Formula	Symmetry	experimental value	Method	Remark	net magnetization [μ_B/atom]
NaCl-type GdAs	-	-	DFT-PBEsol	-	3.49
L12 YPd$_3$	Pm$\bar{3}$m	-	rev-vdW-DF2	-	0.00
Th$_2$S$_3$	Pnma	-	AM05	-	0.00
Fe$_7$C$_3$	Pnma	-	revPBE	-	1.24
C40 TaSi$_2$	P6$_4$22	-	r²SCAN-L	-	0.00
Cr$_3$B$_4$	Immm	-	rev-vdW-DF2	-	0.00
Heusler Rh$_2$MnGe	Fm$\bar{3}$m	saturation moment per atom 1.07 μB (L21, spontaneous magnetisation at 4.2 or 5 K)	revTPSS	in its own antiferromagnetic order	0.00
NiPS$_3$	C2/m	-	BLYP	it relaxed far from the starting structure; in its own antiferromagnetic order	0.00